First-principles data

crystal	system	theory	remark	result
amorphous multicomponent oxide with In, Ga and Zn cations in a mole ratio of 2:1:2	O atom (bonded to 1 Ga and 3 Zn at 1.86 to 2.02 Å), non-defective cell, melt-quench realization 6	r2SCAN with semicore states	such values missed their lab check; a learned potential made the glass	quadrupole coupling C_Q of ¹⁷O 1.34 MHz
In interstitial near the amorphous Al₂O₃/amorphous InGaZn₄O₇ interface	4.6 Å into the amorphous Al2O3 from interface 1, bonded to 5 O at charge +3, bonded to 1 Al + 3 O at charge +1, Fermi level at the VBM of amorphous InGaZn4O7, against tetragonal In	HISS	one site in one model; a hybrid's energy for a metal is a doubtful reference; not checked against measurements	formation energy (charge +1) -1.23 eV